rev-vdW-DF2//r²SCAN+rVV10 gives an inhibitor layer of methoxytrimethylsilane (bound by SiMe3(OMe) + H* → SiC3H9* + CH4O) on amorphous SiO2 with 4.1 OH/nm² (in-plane cell area 1.45 nm²) (remark: r2SCAN+rVV10 missed its lab check on layers' densities and losses; one patch of a glass that a learned potential made; the slab has a lower form; this layer may not form) a saturation density of molecules, until sites are exhausted or further molecules bind over 0.5 eV more weakly than the first of 2.8 molecules per nm². rev-vdW-DF2//r²SCAN+rVV10 gives an inhibitor layer of bis(dimethylamino)dimethylsilane (bound by SiMe2(NMe2)2 + H* → SiC4H12N* + C2H7N) on TiN(111) covered by a complete O layer continuing the N sublattice, with H on one third of the O atoms (in-plane cell area 1.62 nm²) (remark: r2SCAN+rVV10 missed its lab check on layers' densities and losses; sensitive to the site; some protons have moved; this layer may not form) a saturation density of molecules, until sites are exhausted or further molecules bind over 1.3 eV more weakly than the first of 1.8 molecules per nm². rev-vdW-DF2//r²SCAN+rVV10 gives an inhibitor layer of aniline (bound by aniline → C6H6N* + H*) on NiSi(010) (bare, space group Pnma, shortest axis b) (in-plane cell area 1.13 nm²) (remark: r2SCAN+rVV10 missed its lab check on layers' densities and losses; the slab has a lower form) a saturation density of molecules, until sites are exhausted or further molecules bind over 1.0 eV more weakly than the first of 3.5 molecules per nm². ωB97M-V//r²SCAN+rVV10 predicts that an inhibitor layer of (dimethylamino)trimethylsilane (bound by SiMe3(NMe2) + H* → SiC3H9* + C2H7N) on amorphous Ta2O5 with 4.7 OH per nm² (1.27 nm² cell) (remark: r2SCAN+rVV10 missed its lab check on layers' densities and losses; one patch of a glass that a learned potential made; the slab has a lower form) has a saturation density of molecules, until sites are exhausted or further molecules bind over 0.9 eV more weakly than the first of 3.9 molecules per nm². r²SCAN+rVV10 predicts that an inhibitor layer of ethanol (bound by EtOH + OH* → C2H5O* + H2O) on amorphous WO3 with 4.1 OH per nm² (a model of tungsten's native oxide) (1.46 nm² cell) (remark: this method missed its lab check on layers' densities and losses; another form might fill its gaps; one patch of a glass that a learned potential made; this layer may not form) has a saturation density of molecules, until sites are exhausted or further molecules bind over 0.5 eV more weakly than the first of 3.4 molecules per nm². ωB97M-V//r²SCAN+rVV10 predicts that an inhibitor layer of hexanethiol (bound by HexSH + OH* → C6H13S* + H2O) on amorphous Al2O3 with 7.2 OH per nm² (1.11 nm² cell) (remark: r2SCAN+rVV10 missed its lab check on layers' densities and losses; one patch of a glass that a learned potential made; the slab has a lower form) has a saturation density of molecules, until sites are exhausted or further molecules bind over 0.5 eV more weakly than the first of 4.5 molecules per nm². RPBE//r²SCAN+rVV10 gives an inhibitor layer of bis(dimethylamino)dimethylsilane (bound by SiMe2(NMe2)2 + H* → SiC4H12N* + C2H7N) on disordered RuO2 layer on Ru(0001), with 3.8 OH per nm² (a model of ruthenium's native oxide) (1.57 nm² cell) (remark: r2SCAN+rVV10 missed its lab check on layers' densities and losses; its electronic state is in doubt; one patch of a glass that a learned potential made) a saturation density of molecules, until sites are exhausted or further molecules bind over 1.3 eV more weakly than the first of 1.9 molecules per nm². rev-vdW-DF2//r²SCAN+rVV10 gives an inhibitor layer of octylphosphonic acid (bound by OctPO3H2 → PC8H18O3* + ½ H2) on clean Mo(110) (in-plane cell area 1.54 nm²) (remark: r2SCAN+rVV10 missed its lab check on layers' densities and losses) a saturation density of molecules, until sites are exhausted or further molecules bind over 2.0 eV more weakly than the first of 5.9 molecules per nm². r²SCAN+rVV10 gives an inhibitor layer of bis(dimethylamino)dimethylsilane (bound by SiMe2(NMe2)2 → SiC6H17N2* + ½ H2) on clean Cu(111) (in-plane cell area 1.48 nm²) (remark: this method missed its lab check on layers' densities and losses; the full layer is unfavourable at 200 °C and 100 Pa; this layer may not form) a saturation density of molecules, until sites are exhausted or further molecules bind over 0.5 eV more weakly than the first of 2.0 molecules per nm². rev-vdW-DF2//r²SCAN+rVV10 gives an inhibitor layer of butanal (bound by butanal → C4H8O*, opening a bond of the surface) on a-Si3N4 with 4.3 NH2/nm² and 4.3 NH/nm² (in-plane cell area 1.16 nm²) (remark: r2SCAN+rVV10 missed its lab check on layers' densities and losses; one more molecule would fit; one patch of a glass that a learned potential made; the slab has a lower form; this layer may not form) a saturation density of molecules, until sites are exhausted or further molecules bind over 0.5 eV more weakly than the first of 0.9 molecules per nm². optB88-vdW//r²SCAN+rVV10 predicts that an inhibitor layer of acetylacetone (enol) (bound by Hacac + H* → C5H7O2* + H2) on Si(100)-2×1:H, with a single H on every dimer atom (in-plane cell area 1.18 nm²) (remark: r2SCAN+rVV10 missed its lab check on layers' densities and losses; this layer may not form) has a saturation density of molecules, until sites are exhausted or further molecules bind over 0.5 eV more weakly than the first of 3.4 molecules per nm². optB88-vdW//r²SCAN+rVV10 gives an inhibitor layer of 3-hexyne (bound by hexyne → C6H9* + ½ H2) on clean W(110) (in-plane cell area 1.48 nm²) (remark: r2SCAN+rVV10 missed its lab check on layers' densities and losses) a saturation density of molecules, until sites are exhausted or further molecules bind over 2.0 eV more weakly than the first of 3.4 molecules per nm². HSE06-D3(BJ)//r²SCAN+rVV10 gives an inhibitor layer of aniline (bound by aniline + OH* → C6H6N* + H2O) on wurtzite CoO(0001) with 5.7 bridging OH per nm² (a model of native cobalt oxide) (in-plane cell area 1.40 nm²) (remark: r2SCAN+rVV10 missed its lab check on layers' densities and losses) a saturation density of molecules, until sites are exhausted or further molecules bind over 0.5 eV more weakly than the first of 3.6 molecules per nm². RPBE//r²SCAN+rVV10 gives an inhibitor layer of (dimethylamino)trimethylsilane (bound by SiMe3(NMe2) → SiC5H14N* + ½ H2) on clean Ru(0001) (in-plane cell area 1.57 nm²) (remark: r2SCAN+rVV10 missed its lab check on layers' densities and losses) a saturation density of molecules, until sites are exhausted or further molecules bind over 1.1 eV more weakly than the first of 1.9 molecules per nm². rev-vdW-DF2//r²SCAN+rVV10 predicts that an inhibitor layer of butylphosphonic acid (bound by BuPO3H2 → PC4H10O3* + H*) on bare C54-TiSi2(001) (1.57 nm² cell) (remark: r2SCAN+rVV10 missed its lab check on layers' densities and losses; sensitive to the site; the slab has a lower form) has a saturation density of molecules, until sites are exhausted or further molecules bind over 1.7 eV more weakly than the first of 3.8 molecules per nm². optB88-vdW//r²SCAN+rVV10 predicts that an inhibitor layer of aniline (bound by aniline → aniline*) on F-terminated amorphous HfO2 (6.7 F nm⁻²) (in-plane cell area 1.19 nm²) (remark: r2SCAN+rVV10 missed its lab check on layers' densities and losses; one patch of a glass that a learned potential made; the slab has a lower form) has a saturation density of molecules, until sites are exhausted or further molecules bind over 0.5 eV more weakly than the first of 3.3 molecules per nm². optB88-vdW//r²SCAN+rVV10 gives an inhibitor layer of (dimethylamino)trimethylsilane (bound by SiMe3(NMe2) + H* → SiC3H9* + C2H7N) on amorphous MoO3 with 4.1 × 10¹⁴ OH/cm² (model of Mo native oxide) (in-plane cell area 1.46 nm²) (remark: r2SCAN+rVV10 missed its lab check on layers' densities and losses; one patch of a glass that a learned potential made) a saturation density of molecules, until sites are exhausted or further molecules bind over 0.6 eV more weakly than the first of 2.7 molecules per nm². r²SCAN+rVV10 gives an inhibitor layer of butanethiol (bound by BuSH → C4H9S* + ½ H2) on clean Pt(111) (in-plane cell area 1.67 nm²) (remark: this method missed its lab check on layers' densities and losses) a saturation density of molecules, until sites are exhausted or further molecules bind over 1.7 eV more weakly than the first of 5.4 molecules per nm². rev-vdW-DF2//r²SCAN+rVV10 gives an inhibitor layer of aniline (bound by aniline → C6H6N* + ½ H2) on clean NiAl(110) (in-plane cell area 0.92 nm²) (remark: r2SCAN+rVV10 missed its lab check on layers' densities and losses) a saturation density of molecules, until sites are exhausted or further molecules bind over 0.5 eV more weakly than the first of 4.3 molecules per nm².